Computed values

| compound | symmetry | theory | frequency of the lowest Γ-point optical mode (negative values denote imaginary frequencies) [cm⁻¹] |
|---|---|---|---|
| monoclinic Al3Ca2GaTe8 | Pm, monoclinic | PBEsol | 33.74 |